Calculated properties

Calculations on La5Pt2In (space group I4/mcm) with r2SCAN yield a shear modulus of 12.7 GPa, a Young's modulus of 34.9 GPa, a Poisson ratio of 0.38, a density of 8.28 g/cm³, a hydrostatic bulk modulus of 47.7 GPa and a universal anisotropy index of 1.0.

Calculations on C10H14Cl2N8O3 (space group P-1) with r2SCAN+rVV10 yield a mean Bader basin volume (C) of 6.6 Å³, a mean Bader basin volume (H) of 4.7 Å³, a mean Bader basin volume (O) of 18.0 Å³, a mean Bader basin volume (N) of 14.4 Å³ and a mean Bader basin volume (Cl) of 30.2 Å³.

Calculations on monoclinic Sn₂CoMg₂ (space group C2/c, no. 15) with r2SCAN yield a nearest neighbours (Co–Sn) of 2.51 Å and a nearest neighbours (Mg–Co) of 2.73 Å.

Calculations on cubic TaScBa₂Se₆ (space group Fm3̄m, no. 225) with r2SCAN+rVV10 yield a mean Bader basin volume (Ba) of 28.5 Å³, a mean Bader basin volume (Sc) of 10.2 Å³, a mean Bader basin volume (Ta) of 12.7 Å³ and a mean Bader basin volume (Se) of 32.1 Å³.